r2SCAN with HSE06 band edges predicts that an iron interstitial in m-hafnium(IV) oxide (best-case growth conditions for incorporation, μ_Fe = 0 eV with the elemental standard state as zero) (remark: a lower state may be missing; an unsure finite-size correction; not checked against measurements) has an E_f(q = +4, EF = E_VBM) of -5.77 eV.
r2SCAN gives elemental tantalum (Im-3m) (stretched along [100] with all other stress components relaxed to a constant 2 GPa hydrostatic tension, stress and strain in excess of their hydrostatic values) a deformation enthalpy at 1% elongation of 0.7 meV per atom, a deformation enthalpy at 2.5% elongation of 4.6 meV per atom, a deformation enthalpy at 5% elongation of 18.4 meV per atom, a deformation enthalpy at 7.5% elongation of 39.4 meV per atom, a deformation enthalpy at 10% elongation of 65.3 meV per atom and a deformation enthalpy at 12.5% elongation of 95.4 meV per atom.
harmonic transition-state theory on RPBE//rev-vdW-DF2 predicts that the reaction C2H2* → 2 CH* on Al-terminated θ-CuAl2(001) (remark: the surface itself rearranges) has a log10 of the forward rate coefficient in s⁻¹ at 200 °C of -0.7, a log10 of the forward rate coefficient in s⁻¹ at 300 °C of 1.7, a log10 of the forward rate coefficient in s⁻¹ at 400 °C of 3.4, a log10 of the reverse rate coefficient in s⁻¹ per surface site at 300 °C, for unit coverages of the reacting species of -5.9 and a log₁₀ of the surface reaction probability per collision from the gas phase at 300 °C of -0.4.
CCSD(T)//ωB97X-D3(BJ) gives the electron-induced loss of a singly charged bromine cation from gas-phase CFBr2 leaving neutral CFBr and 2 free electrons (remark: not checked against measurements) a thermodynamic energy threshold E_thr at 0 K of 13.50 eV.
RPA+rSE@PBEsol//r2SCAN+rVV10 gives HCl on OH-terminated Si(111), all top-layer Si dangling bonds capped by OH (molecularly adsorbed at 0.87 per nm²) (remark: not checked against measurements; partly dissociated, with a bond stretched by over 18%; an idealized termination) a ΔE_ads (negative means binding) of -0.40 eV.
optB88-vdW//rev-vdW-DF2 predicts that the reaction Ru(EtCp)* → Ru* + (EtCp)* on Al-terminated RuAl(100) (remark: this method puts whole depositions too far uphill) has a reaction energy with each species adsorbed separately of 1.39 eV.
r2SCAN predicts that Zn at the Σ5 (001) twist boundary in face-centred cubic Rh (substituted for the most compressed Rh atom, one solute atom per 0.72 nm² of grain boundary) (remark: this method missed its lab check) has a segregation energy relative to a substitutional site in bulk Rh (negative = favorable segregation) of -0.08 eV.
DD-PBE0 on r2SCAN geometries gives a single interstitial Mo atom in a-HfAl2O5 (charge q = +2, EF − E_VBM = Eg/2, mean of the per-cell minimum-energy sites) (remark: not checked against measurements; a learned potential made the glass; the glass settled further in some cells) a solution energy (atomic Mo reference) of -3.67 eV.
r2SCAN+rVV10//rev-vdW-DF2 gives adsorbed RuO4 on Ru(0001) with preadsorbed H at 11.8 atoms/nm² (simulation cell of 1.02 nm² in the surface plane) (remark: the same calculation in rev-vdW-DF2 missed its lab check on clean surfaces; it may split as it lands) a binding energy to the surface (negative if bound) of -4.12 eV.
PBEsol ΔSCF on HSE06 geometries predicts that an O atom (bonded to 3 Al at 1.76 to 1.95 Å; 2.6 Å from the defect's centre; 5.6 Å into the amorphous Al2O3 from the interface) at an O vacancy (charge 0; 4.5 Å into the amorphous Al2O3 from the interface) in a stack of Al2O3 film on a cation-terminated (001) In0.5Ga0.5As substrate (remark: atoms' shifts narrowly missed their lab check; one small model of the interface; the alloy is an ordered stand-in) has an O 1s core-electron binding energy shift (ΔCEBE), zeroed at the interior average of the amorphous Al2O3 film without the defect of -0.84 eV, an initial-state component of the O 1s binding-energy shift, referenced to the average peak position inside the pristine a-Al2O3 of -0.25 eV and a final-state contribution to the O 1s core-level shift relative to the mean line inside defect-free amorphous Al2O3 of -0.59 eV.
r2SCAN predicts that an O atom (bonded to 2 In and 1 Ga; 3.59 Å from the defect) at interstitial H (charge -1; as H on metal; nearest metals In at 1.9 Å, In at 1.9 Å, Ga at 2.5 Å, Ga at 2.6 Å and In at 3.2 Å) in amorphous indium gallium oxide with an atomic In:Ga ratio of 2:1 (remark: not checked against measurements; a learned potential made the glass; usually not the lowest form at this charge; includes a lasting rearrangement of the glass; without the cell's charged background, about 0.2 eV higher per unit of positive charge; with the core hole its sign may differ) has an initial-state chemical shift of the O 1s binding energy from its mean in the defect-free film of -0.22 eV and an initial-state oxygen 1s core-electron binding energy minus that of the same atom without the defect of -0.12 eV.
PBEsol gives the 8-formula-unit SrTiO3 perovskite supercell with 4 La substituted for Sr and 4 Sc for Ti (one SQS supercell relaxed to zero stress, P1 symmetry, pseudocubic a ≤ b ≤ c) (remark: not checked against measurements; the cell is polar, so this may be a frozen ferroelectric's response; omits the quantum motion that keeps real SrTiO3 non-polar; includes local shifts around the defects) a P_ion (formal charges) of 11.6 μC cm⁻².
HSE06 (partly with r2SCAN force constants) + T-matrix and Boltzmann transport predicts that substitutional cadmium on the gallium site in α-gallium mononitride (1×10²⁰ cm⁻³ of defects in the -1 charge state, neglecting phonon-carrier scattering) (remark: the same calculation in r2SCAN missed its lab check on dopants that give free carriers; the defect's scattering is probably a little low) has a lattice thermal conductivity perpendicular to the c axis at 300 K of 127 W/(m K) and a c-axis lattice thermal conductivity κL at 300 K of 123 W/(m K).
HSE06 on r2SCAN geometries predicts that an O atom (bonded to 1 In and 2 Ga; 2.48 Å from the defect) at an O vacancy holding two H (charge 0; as two H on metals; the missing O was bonded to 3 Ga; nearest metals Ga at 2.0 Å, Ga at 2.0 Å, Ga at 2.5 Å, Ga at 3.2 Å and Ga at 3.6 Å) in amorphous indium gallium oxide with an atomic In:Ga ratio of 1:5 (remark: such values missed their lab check; a learned potential made the glass) has a ¹⁷O quadrupolar coupling constant C_Q of 4.21 MHz.
rev-vdW-DF2 gives Mo(NH3)F5 on β-Mo2N(001) with both Mo and N atoms in the terminating layer a shortest adsorbate-surface Mo-Mo bond length of 2.80 Å, a nearest-neighbour F_ads–Mo_surf distance of 2.09 Å, a maximum Mo–F bond distance in the adsorbate of 2.08 Å and an intramolecular Mo–N bond length of the adsorbed species of 2.26 Å.
r2SCAN + Landauer transport gives Mo-site Mn in the (112)[1-10] symmetric tilt GB of MoSi2 (C11b) (with 4.89 solute atoms per square nanometre) (remark: this method missed its lab check on pure metals' clean boundaries; the functionals differ widely on the added resistance; what a magnetic solute adds depends strongly on the functional; the functionals differ on the solute's moment; may not be converged; sensitive to the cell, as the crystal has few channels) an additional specific resistance due to the solute of 4.7 fΩ m², a Sharvin-corrected specific resistance of 19.6 fΩ m², a mean electron reflection probability of 71.8 % and a Landauer G/A of 0.03672 ×10¹⁵ S/m².